methyl-terminated amorphous SiO2 with residual OH (2.8 Si-CH3 and 1.4 OH per nm²), a model of SiOCH, reaction Si(nBu)(OH)3 → C4H11O3Si* + H* (by O-H scission, opening one of the surface's Si-O bonds; Si(nBu)(OH)3 = butyltrihydroxysilane), 1.45 nm² cell / r2SCAN+rVV10 (remark: one patch of a glass that a learned potential made; the slab may have a lower form) / length of the new H-O bond in the product: 0.97 Å / length of the new O-Si bond in the product: 1.60 Å
Cu2O(100) with 5.6×10¹⁴ cm⁻² bridging OH (copper native oxide model), reaction C2H5O* → C2H4 + OH* at a full inhibitor layer of ethanol (bound by EtOH + OH* → C2H5O* + H2O; 5.6 per nm²), 1.43 nm² cell / r2SCAN+rVV10 / length of the new H-O bond in the product: 0.97 Å
a-Si2N2O surface with 1.7 NH2 nm⁻², 3.4 OH nm⁻² and 3.4 NH nm⁻², reaction O-H* + MoOCl4 → O-MoCl4(OH)*, 1.18 nm² cell / r2SCAN+rVV10 (remark: its edge-sharing tetrahedra may be unusually reactive; one patch of a glass that a learned potential made; the product is barely a minimum; the slab has a lower form) / length of the new H-O bond in the product: 1.05 Å / length of the new Mo-O bond in the product: 1.90 Å
hydroxylated (-111) surface of monoclinic ZrO2, with 4.5 bridging OH groups per nm², reaction O-H* + RuO4 → O-RuO3(OH)*, 1.33 nm² cell / r2SCAN+rVV10 (remark: other bonds change too) / length of the new H-O bond in the product: 0.96 Å / length of the new Ru-O bond in the product: 2.18 Å
amorphous Al2O3 with 7.2 OH/nm², reaction OctSH → C8H17S* + H* (by S-H scission; OctSH = 1-octanethiol), 2.22 nm² cell / r2SCAN+rVV10 (remark: one patch of a glass that a learned potential made; the slab has a lower form) / length of the new H-O bond in the product: 1.01 Å / length of the new S-Al bond in the product: 2.29 Å
amorphous HfO2 with 6.7 OH per nm², reaction toluidine → toluidine* (which only swaps a proton with the surface; toluidine = p-toluidine), 1.19 nm² cell / r2SCAN+rVV10 (remark: one patch of a glass that a learned potential made; other bonds change too; the step only swaps a proton, and leaves the molecule whole) / length of the new H-O bond in the product: 0.96 Å / length of the new N-Hf bond in the product: 2.46 Å